Calculated properties

Task: estimate the AM05 result for Hf2PtNiSi4 (space group Pm) (+1.5% biaxial strain in the (001) plane, other dimensions held).
Answer: DOS within ~0.2 eV of EF 0.305 states/eV per atom, strain energy 7.767 meV atom⁻¹ and mean biaxial stress (tension positive) 5.621 GPa